First-principles data

trigonal Te in P3_121, trigonal, Si interstitial (Si_i) by DD-RSH-CAM → Si–Te nearest-neighbour bond length for charge +2 2.54 angstrom, Si–Te nearest-neighbour bond length for charge 0 2.50 angstrom
monoclinic As2Te3, Si substitutional on As (Si_As), 4i Wyckoff site, 6 Te neighbours, mean distance 2.87 Å by r2SCAN+rVV10 → Si–Te nearest-neighbour bond length for charge +1 2.67 angstrom, Si off-site displacement, q = +1 0.07 angstrom, Si–Te nearest-neighbour bond length for charge 0 2.68 angstrom, Si off-site displacement, q = 0 0.04 angstrom, Si–Te nearest-neighbour bond length for charge -1 2.72 angstrom, Si off-site displacement, q = -1 0.09 angstrom